We ran HSE06 ΔSCF on r²SCAN+rVV10 geometries on a surface N atom (bonded to 3 H and Si; donating an H bond to Br, donating 2 H bonds to N; level with the adsorbate-free surface's top heavy atom) beside reacted HBr (split into Br (with no bond to the surface) and H (on N)) on Si3N4(10-10) (β phase, NH2: 4.5 nm⁻², NH: 4.5 nm⁻²) (θ = 0.76 nm⁻²) (remark: its lab check passed, but had no case like this; other products may be lower) and found that its E_B(N 1s) (adsorbate-free surface E_vac = 0, calibrated to one experimental line) is 404.34 eV and its N 1s BE shift from the substrate signal is 2.94 eV.